Calculated properties

ωB97M-V/C-PCM//B3LYP-D4 with no outer waters and a literature proton hydration energy gives the aqueous-phase conversion of [Cr(C4H4O6)(H2O)4]⁺ to [Cr(C4H3O6)(H2O)3] with release of H2O and H⁺ (ligand, in any protonation state: L-tartrate) (remark: the same calculation in ωB97M-V/SMD missed its lab check) an acid dissociation exponent at 25 °C of -4.3.
ωB97M-V/SMD//B3LYP-D4 with 12 explicit outer waters plus a DLPNO-CCSD(T) correction found without them gives the aqueous equilibrium [Hf(C2H3O2)(OH)(H2O)4]²⁺ + H2O ⇌ [Hf(C2H3O2)(OH)2(H2O)4]⁺ + H⁺ (ligand, in any protonation state: acetate) (remark: the same calculation in ωB97M-V/SMD missed its lab check; the method's mean absolute error on like measurements is 1.9 log units) an acid dissociation exponent at 25 °C of 4.8.
r²SCAN-D4/SMD//B3LYP-D4 with no outer waters and a literature proton hydration energy gives the aqueous-phase deprotonation reaction [Fe(C2H8N2)(H2O)4]²⁺ → [Fe(C2H8N2)(OH)(H2O)3]⁺ + H⁺ (ligand, in any protonation state: ethylenediamine) (remark: the same calculation in ωB97M-V/SMD missed its lab check; the method's mean absolute error on like measurements is 4.0 log units) an acid dissociation exponent at 25 °C of 9.3.
PBE0-D3(BJ)/SMD//B3LYP-D4 with no outer waters and a literature proton hydration energy gives the protolytic equilibrium [Sr(C2O4)(H2O)6] ⇌ [Sr(C2O4)(OH)(H2O)5]⁻ + H⁺ in aqueous medium (ligand, in any protonation state: oxalate) (remark: the same calculation in ωB97M-V/SMD missed its lab check; the method's mean absolute error on like measurements is 4.1 log units) an acid dissociation exponent at 25 °C of 17.8.